1. vanadomalayaite (CaVSiO5): r2SCAN+U elastic constant C11 224 GPa, elastic constant C12 80.5 GPa, elastic constant C13 66.0 GPa, elastic constant C22 334 GPa, elastic constant C23 89.2 GPa, elastic constant C33 273 GPa
2. La2P3N7 (C2/c): r2SCAN meta-GGA elastic constant C11 403 GPa, elastic constant C12 74.1 GPa, elastic constant C13 106 GPa, elastic constant C22 275 GPa, elastic constant C23 68.6 GPa, elastic constant C33 369 GPa
3. monoclinic Ca2Ag2Sn (C2/c, No. 15): r2SCAN meta-GGA elastic constant C46 5.1 GPa
4. tetragonal Sr4SnS5 (I4, No. 79): r2SCAN+rVV10 elastic constant C11 113 GPa, elastic constant C12 27.9 GPa, elastic constant C13 16.9 GPa, elastic constant C33 117 GPa, elastic constant C44 21.2 GPa, elastic constant C66 33.8 GPa
5. monoclinic Ca6AsP2N (P21/c, No. 14): r2SCAN meta-GGA elastic constant C46 -4.4 GPa
6. rhombohedral CaY3Al8 (R3m, No. 160): r2SCAN meta-GGA elastic constant C11 157 GPa, elastic constant C12 38.7 GPa, elastic constant C13 40.6 GPa, elastic constant C33 155 GPa, elastic constant C44 63.6 GPa, elastic constant C14 6.1 GPa
7. monoclinic TaRh6Pt2 (C2/m, No. 12): r2SCAN meta-GGA elastic constant C11 443 GPa, elastic constant C12 219 GPa, elastic constant C13 160 GPa, elastic constant C22 409 GPa, elastic constant C23 210 GPa, elastic constant C33 471 GPa
8. monoclinic Y2ZnGe (P21/m, No. 11): r2SCAN meta-GGA elastic constant C46 7.3 GPa